Simulation summary

## bare tungsten(110), Mo(CO)6 adsorbed on a full inhibitor layer of trimethoxy(propyl)silane (bound by Si(nPr)(OMe)3 → SiC5H13O2* + CH2O* + ½ H2; 2.0 per nm²), surface cell area 1.48 nm², p = 10 Pa
transition-state theory on optB88-vdW//r2SCAN+rVV10 results
remark: not checked against measurements; with estimated vibrations
log10 θ_mol,eq (fractional, non-reactive) at 250 °C: -5.6

## amorphous HfO2 with 6.7 OH per nm², reaction SiMe2(nBu)(NMe2) → SiMe2(nBu)* + NMe2* (SiMe2(nBu)(NMe2) = butyl(dimethylamino)dimethylsilane), 1.19 nm² cell, gas at 10 Pa
transition-state theory on ωB97M-V//r2SCAN+rVV10 results
remark: r2SCAN+rVV10 missed its lab check on sticking probabilities; a lower path may exist; crowded by its periodic images; one patch of a glass that a learned potential made; the product can fall back, so it assumes a further step that takes 1 s; with estimated vibrations
base-10 logarithm of the per-site net rate in s⁻¹ at 150 °C, assuming no competing reactions: -22.0
base-10 logarithm of the per-site net rate in s⁻¹ at 250 °C, assuming no competing reactions: -19.9
base-10 logarithm of the per-site net rate in s⁻¹ at 350 °C, assuming no competing reactions: -19.5
base-10 logarithm of the per-site net rate in s⁻¹ at 450 °C, assuming no competing reactions: -19.3

## polar Pca2₁ HfO2 with cation-site Ta and anion-site N fractions of 12.5% and 6.25% respectively, unstressed, one Hf28Ta4O60N4 SQS, uniform polarization inversion, polar → tetragonal → reversed polar
r2SCAN+rVV10 results
remark: not checked against measurements; the tetragonal structure is distorted
ferroelectric switching energy barrier: 82.1 meV per formula unit
end-point energy difference of the switching path (final minus initial) at fixed dopant arrangement: -0.3 meV per formula unit
Ps = ΔP/2 along the c axis: 54.6 μC/cm²

## amorphous InGaZnO4 generated with a cooling rate of 3 K/ps, O atom (neighbours Ga at 1.87 Å (which has 4 O), Zn at 2.13 Å (4 O), In at 2.27 Å (5 O), In at 2.53 Å (4 O); 1.94 Å from the defect) at an O vacancy (charge +1; the missing O was bonded to 2 In and 1 Zn; nearest metals In at 2.0 Å, In at 2.1 Å, Zn at 2.1 Å, Ga at 2.9 Å and Zn at 3.4 Å)
LAK on r2SCAN geometries results
remark: not checked against measurements; a learned potential made the glass; this form is never the stable one in HSE06
A_iso(¹⁷O): -75.5 MHz
¹⁷O HFC tensor principal value of least magnitude: -69.1 MHz
principal ¹⁷O hyperfine coupling constant of intermediate magnitude: -69.3 MHz
oxygen-17 principal hyperfine parameter A of largest magnitude: -88.0 MHz

## CaSi2 (R-3m), off-center Ca on Si's site, the 6c Si site whose nearest neighbor is Si at 2.38 Å
RPBE + defect scattering theory results
remark: not checked against measurements; a host atom left its site as it relaxed
isotropic average of the dilute-limit defect resistivity per at.%: 99.0 μΩ cm per at.%

## PtSi (Pnma), randomly placed Si vacancies, 12.0 per 100 lattice sites, or 24% of the Si sites
PBEsol results
remark: the perfect host distorts too; part may come from the host's own distortion; a cell changed shape, which a film might not allow
root-mean-square displacement of atoms from their ideal lattice positions: 0.21 angstrom
largest principal strain against the perfect crystal at equal volume (in any cell, uncertain by up to 2 points): 5.9 %

## amorphous In-Ga-Zn oxide (In:Ga:Zn = 1:3:6), O atom (neighbours Ga at 1.86 Å (which has 4 O), Ga at 1.86 Å (4 O), Zn at 2.06 Å (4 O); 2.3 Å from the defect) at an O vacancy (charge +2; the missing O was bonded to 1 In, 1 Ga and 1 Zn; nearest metals Ga at 2.3 Å, Zn at 2.4 Å, In at 2.5 Å, Ga at 2.7 Å and Zn at 3.2 Å), 1 eV broadening, energy scale calibrated to ZnO's measured peak
r2SCAN with half a core hole results
remark: not checked against measurements; a learned potential made the glass
O K-edge XAS peak cross-section (1st of 5 peaks): 0.96 Mb
maximum cross-section σ_max of O K-edge absorption peak 2 of 5: 0.94 Mb
peak absorption cross section σ_peak at the oxygen K edge (3rd peak out of 5): 0.86 Mb
peak absorption cross section σ_peak at the oxygen K edge (4th peak out of 5): 0.70 Mb
peak absorption cross section σ_peak at the oxygen K edge (5th peak out of 5): 0.45 Mb

## Ge–Ge bond cleavage in GeH2(GeH3)-GeH3 (Ge cluster model) by H2O, assisted by NH3, in aqueous solution, 1 M etchant, +3 explicit H2O, direct reaction, no adduct formed
ωB97M-V/SMD//B3LYP-D4 results
remark: this method missed its lab check
reactant complex (RC) electronic energy relative to infinitely separated reactants: -29.5 kJ mol⁻¹
electronic energy ΔE of the intermediate (scissile bond broken, incoming group attached to the center) with respect to the free reactants: 58.5 kJ mol⁻¹
second-step (H transfer) transition-state electronic energy relative to the reactants at infinite separation: 100.9 kJ mol⁻¹
electronic energy of the post-reaction complex with respect to the separated reactants: 0.7 kJ mol⁻¹

## the aqueous cleavage of the Si-O bond of Si(CH3)(OH)2-OSiH3 (a cluster model of a low-k organosilicate) by H2PO4⁻, 3 further explicit waters, etchant at 1 mol/L, associative path
LC-ωPBE-D3(BJ)/SMD//B3LYP-D4 results
remark: this method missed its lab check
Gibbs free energy of association of the separated reactants into the reactant complex at 25 °C: 3.1 kJ mol⁻¹
ΔG‡(TS1) vs. separated reactants (Si–O formation, 25 °C): 57.2 kJ mol⁻¹
free energy of the adduct intermediate relative to the isolated reactants at 25 °C: 50.7 kJ mol⁻¹
Gibbs energy of the Si–O cleavage/H-transfer transition state TS2 at 25 °C relative to the reactants at infinite separation: 68.5 kJ mol⁻¹
G(product complex) − G(separated reactants) at 25 °C: 7.8 kJ mol⁻¹

## Mo single atom + 2 V_Se (adjacent, both top layer) in free-standing 1H-WSe2 monolayer, adatom arriving from the upper side, at its relaxed position, 79-atom periodic layer
r2SCAN+rVV10 results
E_HOMO vs. vacuum level on the side with the atom: -4.83 eV
bottom empty electronic level, measured from the vacuum level on the side where the atom sits: -4.11 eV

## an isolated pair of neutral Ni and Cs atoms, lowest electronic state found, spin-unrestricted
scalar-relativistic r2SCAN results
⟨S²⟩ at 2.2 Å: 0.76

## otherwise H-passivated Si(001)-(2×1) surface, band of the Si-Cl stretch of Cl bonded to Si (mixed with the antisymmetric Si-C stretch of C bonded to four Si; skeletal bend at C bonded to four Si; the higher in wavenumber of 2 such; one mode per cell) at the reacting site after the step SiH2Cl2(g) → SiH2Cl* + Cl* (at the two atoms of one dimer (bare Si and bare C)), cell area 2.4 nm²
r2SCAN+rVV10 results
remark: the product may have lower forms
harmonic normal-mode frequency: 591 1/cm
harmonic wavenumber ν̃ of the deuterated analogue (D instead of H): 565 1/cm

## gas-phase dissociative electron attachment e⁻ + SiMe2(SMe) → SiMe2⁻ + SMe
ωB97M-V//ωB97X-D3(BJ) results
remark: not checked against measurements
0 K thermochemical limit for the reaction: 2.24 eV

## reaction TiCl2(NH3)(g) → TiCl(NH3)(g) + Cl(g)
CCSD(T)//ωB97X-D3(BJ) results
remark: not checked against measurements; a ground state's spin is unsure
dissociation energy at 0 K: 5.35 eV

## C (Fd-3m), interstitial F, charge +1, no free-carrier scattering
PBEsol (partly with r2SCAN force constants) + T-matrix and Boltzmann transport results
remark: the same calculation in r2SCAN missed its lab check on dopants that give free carriers; from a small supercell, whose images affect the defect strongly; rough, as an atom is too loosely held to be harmonic
defect concentration for a 10% reduction in lattice thermal conductivity at 300 K: 3.9e+18 cm^-3
defect concentration for a 50% reduction in lattice thermal conductivity at 300 K: 5.6e+19 cm^-3

## H transfer from adsorbed SiH2Cl2 to the Si/Ti-terminated C54-TiSi2(131) surface (unit cell with a < b < c) to give SiHCl2* and H*
rev-vdW-DF2 results
remark: this method missed its lab check; it probably has a faster way to split
activation energy from the adsorbed reactant: 0.00 eV
apparent activation barrier, referenced to the gas-phase reactant: -1.65 eV

## O_i defect in amorphous In-Ga-Zn oxide, cation ratio In:Ga:Zn = 5:1:6, at a site where it rests at charge 0 as a peroxide ion, with O bonded to Ga at 1.88 Å, In at 2.37 Å, and O bonded to Zn at 2.01 Å, Zn at 2.12 Å, In at 2.36 Å
HSE06 (relaxed in HSE06) results
remark: a learned potential made the glass; not checked against measurements, and a related check on crystals missed; one site in one model; includes a lasting rearrangement of the glass
effective correlation energy U_eff: 0.25 eV

## overall reaction MoO2Br2 (g) + 5SiH4 (g) → MoSi2 (s) + SiBr2 (g) + 2SiO (g) + 10H2 (g)
CCSD(T) with measured sublimation enthalpies and rev-vdW-DF2's formation energy of the solid results
enthalpy of reaction at 298 K: -0.01 eV

## amorphous Si3N4 with 4.3 NH2 and 4.3 NH per 100 Å² of surface, 1-octanethiol adsorbed, 2.33 nm² supercell
transition-state theory on r2SCAN+rVV10 results
remark: not checked against measurements; one patch of a glass that a learned potential made; the slab has a lower form
activation energy of non-dissociative desorption at 250 °C (Arrhenius): 0.94 eV
base-10 logarithm of the Arrhenius A factor for non-dissociative desorption in s⁻¹ at 250 °C: 19.3
log10 of the rate coefficient for molecular desorption in s⁻¹ at 150 °C: 8.1
log10 of the rate coefficient for molecular desorption in s⁻¹ at 250 °C: 10.2
log10 of the rate coefficient for molecular desorption in s⁻¹ at 350 °C: 11.7
log10 of the rate coefficient for molecular desorption in s⁻¹ at 450 °C: 12.7

## an extra Sn atom in organosilicate glass (SiCOH) with two methyl groups to three Si, mean over cells' lowest sites
r2SCAN results
remark: not checked against measurements; the glass is a bond-switching model
(2+/+) CTL above the VBM: 1.90 eV
(+/0) CTL above the VBM: 2.79 eV

## the reaction CH3CH2CH2CH3* → CH3CH2CH2CH2* + H* on Ru(10-11)
RPBE//rev-vdW-DF2 results
remark: not checked against measurements
ΔE_rxn (species adsorbed separately): -0.07 eV

## amorphous Ga-Zn oxide (Ga:Zn = 1:1), O atom (bonded to 4 Zn; 3.46 Å from the defect) at an O vacancy (charge 0; the missing O was bonded to 1 Ga and 3 Zn; nearest metals Zn at 1.5 Å, Ga at 1.7 Å, Zn at 1.8 Å, Zn at 2.5 Å and Ga at 3.3 Å)
r2SCAN results
remark: not checked against measurements; a learned potential made the glass; with the core hole its sign may differ
initial-state ΔBE(O 1s) vs. the O mean in the defect-free film: -0.28 eV
O 1s binding energy shift without final-state effects, relative to the same atom in the absence of the defect: -0.06 eV

## hydroxylated α-cristobalite SiO2(101) with 4.9 single silanols per nm², reaction Ga-O-H* + HfCl4 → Ga-O-HfCl3* + HCl (next cycle's ligand exchange; following O-H* + GaMe3 → O-GaMe2* + CH4 and then O-GaMe2* + H2O → O-GaMe(OH)* + CH4 and then O-GaMe(OH)* + H2O → O-Ga(OH)2* + CH4; the grafted Ga is bonded to one O and one OH of the surface), 1.63 nm² surface cell
RPBE//r2SCAN+rVV10 results
remark: r2SCAN+rVV10 missed its lab check on barriers
activation barrier relative to the adsorbed state: 0.89 eV
apparent barrier referenced to separated reactants: 0.55 eV
reverse barrier from the adsorbed products: 0.03 eV
overall barrier height, largest energy difference between any state and a later, higher one, counting desorption: 0.89 eV

## gas-phase dissociative ionization e⁻ + CuCp(OH2) → Cu(OH2) + Cp⁺ + 2 e⁻
B2GP-PLYP-D3(BJ)//ωB97X-D3(BJ) results
remark: not checked against measurements
0 K thermochemical limit for the reaction: 11.26 eV

## gaseous SnHCl3⁻, doublet, anion of: trichlorohydridotin
ωB97X-D3(BJ) results
largest chlorine–tin–hydrogen bond angle: 96 degrees

## reaction ZrCl4(g) → ZrCl3(g) + Cl(g)
PBE0-D3(BJ)//ωB97X-D3(BJ) results
remark: not checked against measurements
dissociation energy at 0 K: 4.86 eV

## SiO2 on the polar faces of GaN, O atom (bonded to 1 H at 0.97 Å and 2 Si at 1.78 Å; 1.9 Å from the defect's centre; 2.8 Å into the amorphous SiO2 from the interface at the Ga face (0001) of GaN) at a Ga dangling bond (backed by three N) with added H (charge +2; 1.1 Å into the amorphous SiO2 from the interface at the Ga face (0001) of GaN) in a stack
HSE06 ΔSCF results
remark: atoms' shifts narrowly missed their lab check; one small model of the interface; the passivant doesn't stay bonded at the defect; a bond of the stack has broken; the defect has rebonded away from its first site
defect-induced shift in the O 1s binding energy of the same atom: 4.54 eV

## Mo((CH3)3CN)(ads) on Mo3Si(110) with outermost Si layer
rev-vdW-DF2 results
q_Bader(ads): -0.61 e
work function change upon adsorption at one adsorbate per 1.35 nm²: -0.78 eV
highest harmonic wavenumber of the adsorbate: 3009 1/cm

## adsorbed O2 on Rh(111)
detailed balance with unit sticking on r2SCAN+rVV10//rev-vdW-DF2 results
remark: the same calculation in rev-vdW-DF2 missed its lab check on binding energies; some starts fell apart, so it may be short-lived; the slab's lower magnetic state isn't used
log10 of the thermal desorption rate constant k_des in s⁻¹ at 200 °C: -1.1
log10 of the thermal desorption rate constant k_des in s⁻¹ at 300 °C: 2.0
log10 of the thermal desorption rate constant k_des in s⁻¹ at 400 °C: 4.1

## H_i defect in amorphous In-Ga-Zn oxide, cation ratio In:Ga:Zn = 1:2:1, in charge state +1, bonded as H–O(Zn)(In)2 with O–Zn 2.01 Å and O–In 2.23, 2.34 Å, next O 1.68 Å from H
r2SCAN results
remark: a learned potential made the glass; this method's wavenumbers just missed their lab check
O-H stretching mode frequency (harmonic): 3094 1/cm
O–H bond length: 0.997 angstrom
QTAIM charge of H: 0.61 e

## Ru(0001) (clean) vs. a-Al2O3 (7.2 OH nm⁻²), initial uptake of trimethylaluminium after the inhibitor acetic acid (100 Pa; a layer with a one-molecule gap in each cell wherever it stays), precursor partial pressure 10 Pa
transition-state theory on optB88-vdW//r2SCAN+rVV10 (no better than guessing on published processes) results
remark: r2SCAN+rVV10 missed its lab check on sticking probabilities; first steps on ideal surfaces, not a film's selectivity; one patch of a glass that a learned potential made; the slab has a lower form; this approach missed its lab check on selectivity; uptake on Al2O3 is rough; uptake on Ru(0001) is rough
log10 of the uptake rate ratio of Ru(0001) to Al2O3 at 150 °C: -1.1

## amorphous Al2O3 with 7.2 OH per nm², Cl atom (bonded to Ga; accepting an H bond from O; one of 3 alike) of intact adsorbed GaCl3, coverage 0.90 per nm²
r2SCAN ΔSCF on r2SCAN+rVV10 geometries results
remark: its lab check passed, but had no case like this; one small patch, and a learned potential made the glass; the surface is metastable, as it has a lower form; a bond of the surface opens
Cl 2p3/2 binding energy (referenced to the vacuum level of the adsorbate-free surface, calibrated to one measured line): 204.25 eV